DFT-r2SCAN gives the (110) surface of FeIrCo4 [Pmmm] (6.2 Å film) (remark: not the ground state) a WF of 5.14 eV.

DFT-PBEsol predicts that a (11-20)-oriented surface of InBSb2 [P3m1] (thickness t = 4.0 Å) has an E_vac − E_VBM of 4.94 eV.

DFT-HSE06 gives neutral antisite La on the Zn sublattice (8-fold site) in Zn6Au3La2 [P31m] (33-atom supercell, referenced to the pure elements) (remark: doubtful: it includes the strain energy of another functional's geometry) a defect formation energy of 1.14 eV.

DFT-r2SCAN predicts that Ag2ScSr [P4/mmm] has an a-axis length of 3.596 Å and a unit-cell parameter c of 7.482 Å.

PET-OMAD-S (machine-learned potential) gives a neutral Sn vacancy (site 2 of 4) in Sn7Y3 [Cmmm] (30-atom host supercell, Y-rich regime) a defect formation energy of 0.72 eV.

HSE12 gives P substituting for S (site 2 of 2) in BaLaMn2S5 [P4/mmm] (1 in 20) (remark: not the ground state) a total magnetic moment per cell of 35 μB and a maximum local spin moment of 4.290 μB.

mBEEF gives neutral antisite Al on the P sublattice (site 2 of 4) in Al4GaP4As [Cm] (30-atom host supercell) (remark: doubtful: the cell isn't fully relaxed) a total magnetic moment per cell of 2 μB and a maximum local spin moment of 0.181 μB.

r2SCAN+D4+SOC predicts that a neutral H interstitial in La8As3PSe4 [R-3m] (32-atom supercell, referenced to the pure elements) (remark: doubtful: it includes the strain energy of another functional's geometry) has a defect formation energy of -0.08 eV.

HISS predicts that a (10-10)-oriented surface of Al3Zn2NiY3 [P-62m] (thickness t = 12.0 Å) (remark: doubtful: it includes the strain energy of another functional's geometry) has a surface formation energy of 1.38 J/m^2.

DFT-r2SCAN gives a (010)-oriented surface of Al2Cs2P2S [C2/m] (thickness t = 9.9 Å) a surface formation energy of 0.45 J/m^2.

DFT-r2SCAN predicts that a neutral H interstitial in MgGeP2O8 [C2/m] (48-atom host supercell) (remark: doubtful) has a total magnetic moment per cell of 0.926 μB and a maximum local spin moment of 0.121 μB.

DFT-HSE06 predicts that a (010)-oriented surface of AlCu2Pt [C2/m] (thickness t = 6.9 Å) has a WF of 4.40 eV.